## TiInP₂ (#123), constrained to the ScInP₂ lattice
DFT-r2SCAN results
total magnetic moment per atom: 0.16 μB/atom

## SrEuCuO4 (I4mm)
DFT-r2SCAN results
total magnetic moment per atom: 0.87 μB/atom

## MnTe (#225)
DFT-PBEsol results
total magnetic moment per atom: 2.05 μB/atom

## TiMnS4 (P21/c)
SCAN results
total magnetic moment per atom: 0.52 μB/atom

## FeCo₅O₈ (#166)
PBE+U results
total magnetic moment per atom: 0.00 μB/atom

## Co₇PtPd₆ (#123)
DFT-PBE results
total magnetic moment per atom: 1.12 μB/atom

## calcite-type CoCO₃
DFT-HSE06 results
total magnetic moment per atom: 0.00 μB/atom

## MnFePt₆ (#123)
WC results
total magnetic moment per atom: 1.08 μB/atom

## CrMnPGe (#8), uniaxial [100] strain of -3%
DFT-PBEsol results
remark: doubtful
total magnetic moment per atom: 0.00 μB/atom

## FeGa₂S₄ (#111)
DFT-r2SCAN results
remark: not the ground state
total magnetic moment per atom: 0.57 μB/atom

## RuMn (#65)
optB88-vdW results
remark: not the ground state
total magnetic moment per atom: 1.52 μB/atom

## CdCoO₂ (#115), uniaxial [110] strain of +1%
DFT-PBE results
total magnetic moment per atom: 0.00 μB/atom